* (11-20)-oriented AlGaAsSb surface (R3m, no. 160), 4.2 Å film: HSE03 calculated E_gap 1.99 eV
* Sb2SSeTe (C2/m, no. 12), sheet, 2 layers: rVV10 ionization potential (IP) 5.16 eV
* ZrS3 (P2_1/m, no. 11), C at the S position (site 1 of 3), 1 in 24: PET-OMat-S (machine-learned potential) (remark: doubtful: it includes the strain energy of another functional's geometry) substitution energy E_sub 3.91 eV
* (110)-oriented Ni2Ta3 surface (I4/mmm, no. 139), 4.5 Å film: EAM (force field) surface energy γ 1.92 J/m²
* SiSbSe3 (R-3, no. 148): rev-vdW-DF2 VRH shear modulus G 14.75 GPa, Young's modulus E in the Hill approximation 37.69 GPa, elastic stiffness constant C11 75.58 GPa, elastic stiffness constant C12 27.86 GPa, elastic stiffness constant C13 13.09 GPa, elastic stiffness constant C33 29.14 GPa
* (100)-oriented AlPdBaSi2 surface (I-4m2, no. 119), 8.6 Å film: DFT (PBEsol) vacuum work function 3.60 eV
* MgNbCo2 (P4/mmm): DFT (PBEsol) cell length a 3.025 Å, c-axis length 6.083 Å, ρ 7.015 g cm⁻³, mean distance to the closest neighbouring atom 2.580 Å, minimum interatomic distance 2.532 Å
* β-KP2SbSe6 (P2_1, no. 4), Ba at the K position, 1 in 4: r2SCAN meta-GGA cell length a 7.034 Å, cell length b 8.079 Å, c-axis length 10.19 Å, average of the 13 shortest interatomic distances from the doping site 3.668 Å, change in average atomic volume -0.019 %
* Al2TeSe, sheet: DFT (PBEsol) ionization potential (IP) 5.15 eV
* (10-10)-oriented PuRb2Cl6 surface (P-3m1, no. 164), 12.5 Å film: PBEsol+SOC maximum spin magnetic moment on a single atom 3.829 μ_B, highest atom-resolved orbital moment m_L in absolute value 3.084 μ_B
* Ba2Cu6P3 (P-62m), (10-10) surface, 6.7 Å film: HSE06 hybrid DFT electronic density of states near the Fermi level (within about 0.2 eV) 0.163 states/eV per atom
* PbTe3 (P4/nmm, no. 129), Cl at the Te position (next to 6 Te), 1 in 24: DFT-LDA electronic density of states near the Fermi level (within about 0.4 eV) 0.454 states/eV per atom
* (100)-oriented IrNb8 surface (I4/mmm, no. 139), 14.5 Å film: MACE-MPA-0 (machine-learned potential) surface energy γ 2.37 J/m²
* PbTi3O7 (P21/m): HSE06 hybrid DFT absorption edge at α = 10 μm⁻¹ 4.310 eV, reflectance (589 nm) 17.08 %, index of refraction at 589 nm 2.409, imaginary part of the refractive index at 589 nm 0.000, index of refraction at 193 nm 2.252, imaginary part of the refractive index at 193 nm 1.461
* TiPdGe (F-43m), neutral Ti-on-Ge antisite, 24-atom cell, from the pure elements: DFT (PBEsol) E_f 3.07 eV
* BaSiP2O8 (C2/m, no. 12), Mo at the Si position, 1 in 4: PBEsol+SOC net μ_spin per cell 1.99 μ_B, maximum spin magnetic moment on a single atom 1.618 μ_B, highest atom-resolved orbital moment m_L in absolute value 0.046 μ_B